DFT results

Formula & Space group & Theory & Remark & Energy of mixing from Se and S in the P3221 structure [meV/atom] \\
\hline
selenium disulfide & C2, monoclinic & hybrid DFT (HSE06) & doubtful: it includes the strain energy of another functional's geometry & 33.83 \\